NbW₃ (space group Fm3̄m) by r²SCAN -> shear modulus μ 127 GPa, tensile modulus 331 GPa
KI₃ (potassium triiodide) (space group Pnma), (102)-oriented surface by r²SCAN -> surface formation energy 0.1 J/m^2